DFT results

Compound	System	Theory	Remark	¹⁷O quadrupole coupling constant (C_Q) [MHz]	Electric-field-gradient (EFG) asymmetry η
a-InGaZnO4 at a low density of 4.75 g/cm³	O atom (bonded to 2 In, 1 Ga and 1 Zn; 2.59 Å from the defect) at an O vacancy (charge 0; the missing O was bonded to 3 In and 1 Ga; nearest metals In at 2.0 Å, Ga at 2.0 Å, In at 2.2 Å, In at 2.5 Å and Zn at 3.5 Å)	DFT (r2SCAN)	such values missed their lab check; a learned potential made the glass	-2.14	0.62